DFT (PBEsol) predicts that Zn2SSe [Pmn21, no. 31] ((010) biaxial strain, ε = +1.6%) has a strain energy per atom of 4.121 meV atom⁻¹ and an average in-plane normal stress (+ tensile, − compressive) of 1.965 GPa.

rev-vdW-DF2 gives MgSn2GeO4 [Cm, no. 8] (under 2 GPa) a maximum distance from Sn to its first-shell neighbors of 2.353 Å and a volumetric change of -5.035 %.

PBE+U gives LaMn5Co2O12 [C2/m, no. 12] a maximum spin magnetic moment on a single atom of 4.010 μB.

DFT (PBEsol) predicts that In4Ga3BN8 [Pm, no. 6] has a calculated minimum direct band gap of 0.354 eV.

DFT (PBEsol) predicts that WRuP2 [Pmn21] has a volume per atom of 13.7 Å³/atom.

revPBE+D3(BJ) predicts that Ga4P3As [Cm, no. 8] (uniaxial strain ε = -3% along [010]) has a calculated minimum direct band gap of 1.245 eV.

DFT (PBE) gives an ultrathin sheet of WMoTe4 a lowest Γ-point phonon frequency excluding acoustic modes (imaginary reported as negative) of 71.72 cm⁻¹.

DFT (PBE) predicts that Ta2NbSi6 [C222, no. 21] (under 2.5 GPa) has a cell parameter a of 4.783 Å, a b-axis lattice constant of 8.289 Å, a unit cell dimension c of 6.576 Å, a theoretical density of 7.940 g/cm3, a nearest-neighbor distance averaged over all atoms of 2.573 Å and a shortest center-to-vertex distance in the Ta coordination polyhedron of 2.608 Å.

PET-OMat-S (machine-learned potential) gives SrEuMg4Sb4 [P2/m, no. 10] a volume per atom of 30.3 Å³/atom.

DFT (PBE) predicts that SrBiCuS3 [Cmcm] has a cell parameter a of 4.006 Å, a b-axis lattice constant of 13.07 Å, a unit cell dimension c of 10.55 Å, a theoretical density of 5.488 g/cm3 and a nearest-neighbor distance averaged over all atoms of 2.570 Å.

DFT (PBEsol) predicts that CdZn3Se2Te2 [Pm, no. 6] ((001) biaxial strain, ε = +1.2%) (remark: doubtful) has a m_h* (harmonic average over directions) of 0.456 m0.

DFT (PBEsol) predicts that CdSnSb2 [P3m1, no. 156] (uniaxial strain ε = +3% along [0001]) has a calculated VBM–CBM gap of 0.00 eV.

HSEsol predicts that Pb2SnTiO6 [P4mm, no. 99] ((001) biaxial strain, ε = -4.5%) has a calculated minimum direct band gap of 2.877 eV.

DFT (PBEsol) gives ScZnAlO4 [R3m, no. 160] ((0001) biaxial strain, ε = -3%) an out-of-plane strain normal to (0001) of 2.540 %.

DFT (PBEsol) predicts that Fe3Au3O8 [R32, no. 155] ((0001) biaxial strain, ε = -1%) has a magnetic moment of 0.59 μ_B/atom.

r2SCAN meta-GGA gives Ga3As2Sb [I-4m2, no. 119] an elastic Debye temperature θ_D of 316.4 K.

r²SCAN+D3(BJ) predicts that Cu2ZnSnO4 [P4mm] (at 6 GPa) (remark: doubtful: the cell's symmetry or starting geometry may have kept it from a lower structure) has a volume per atom of 12.2 Å³/atom.

DFT (PBEsol) gives MgCd3S4 [R3m, no. 160] (uniaxial strain ε = +1.6% along [0001]) (remark: doubtful: the differences between the cells may be largely numerical noise or rounding) a m_e* of 0.15 m0.

DFT (PBE) gives KLaCrO4 [Cmmm, no. 65] (antiferromagnetic order between adjacent (001) planes) a theoretical density of 5.181 g/cm3 and a nearest-neighbor distance averaged over all atoms of 2.096 Å.

r²SCAN+rVV10 predicts that Sn2CGe [Pmm2] (remark: doubtful: it relaxed to a cell whose proportions differ from the given one's by over 8%) has an average DOS within approximately ±0.2 eV of the Fermi level of 0.265 states/eV per atom and an average v_F of 8.150 10⁵ m/s.

HSE06 hybrid DFT predicts that antimony trifluoride (SbF3) [Pm-3m, no. 221] has a calculated minimum direct band gap of 2.474 eV.

PET-OMat-S (machine-learned potential) predicts that Zn3S2Se [P-3m1] has a volume per atom of 17.6 Å³/atom.

DFT-LDA predicts that Ti2Ge [Fd-3m] has a volume per atom of 16.9 Å³/atom.

PBEsol+D3 gives KRbInCuCl6 [F-43m] (remark: doubtful: it includes the strain energy of another functional's geometry) a formation energy from the elements of -1.62 eV per atom.

PET-OMat-S+D3(BJ) (machine-learned potential) predicts that wurtzite GaAs [P63mc] (+2.4% biaxial strain in the (0001) plane) has a strain energy per atom of 12.69 meV atom⁻¹ and an average in-plane normal stress (+ tensile, − compressive) of 3.471 GPa.

PBE+D3(BJ) predicts that CaSe2 [I4/mmm, no. 139] (uniaxial strain ∥ [001]: +3%, transverse dimensions constant) has a strain energy per atom of 2.575 meV atom⁻¹ and a uniaxial stress σ (positive in tension) of 1.062 GPa.

r2SCAN meta-GGA gives Hf4WSi5 [R-3m] (at 6 GPa) an average DOS within approximately ±0.2 eV of the Fermi level of 0.220 states/eV per atom.

r2SCAN meta-GGA predicts that Fe2Pt3Pd3 [P4mm, no. 99] (remark: doubtful: it includes the strain energy of another functional's geometry) has a formation energy from the elements of -0.22 eV per atom.

PBE0@PBE predicts that Ba3ZrSn2O9 [P4/mmm, no. 123] ((001) biaxial strain, ε = +2.4%) has a calculated VBM–CBM gap of 3.21 eV.

DFT (PBEsol) predicts that B2 CoFe [Pm-3m, no. 221] (under 3 GPa) has an average DOS within approximately ±0.2 eV of the Fermi level of 0.734 states/eV per atom, a spin polarisation of the electronic states near the Fermi level of -61.76 % and a maximum spin magnetic moment on a single atom of 2.702 μB. When Fe0.5Co0.5 (B2, Pm-3m) at ambient pressure is measured, the ordered moment is 3 μB (for Fe, ordered alloy, approximate value, polarised neutron diffraction).

WC gives tungsten trisulfide (WS3) [Pm-3m, no. 221] a single-crystal elastic constant C44 of 22.23 GPa.

HSE06@PBE gives a sheet of WSeTe a calculated minimum direct band gap of 1.656 eV.